Calculated properties

We ran DFT-r2SCAN on GaSb (F-43m) with Se replacing 3.12% of the Sb atoms (5.5×10²⁰ cm⁻³) (periodic doping, neutral charge state, lattice vectors held at pristine r2SCAN+rVV10 values, SOC off) (remark: not checked against measurements; the sampled k-points may miss some valleys) and found that its EF − EC (undoped host with the same number of electrons in jellium) is 0.539 eV.